Within LDA, the (100) surface of PdCu3 (space group I4/mmm) (9.2 Å film) is found to have a near-Fermi-level density of states (DOS, window half-width ≈ 0.2 eV) of 0.299 states/eV per atom.
Within r2SCAN, the (11-20) surface of rhombohedral AlNZr6 (space group R-3) (8.4 Å thick film) is found to have a near-Fermi-level density of states (DOS, window half-width ≈ 0.2 eV) of 1.036 states/eV per atom.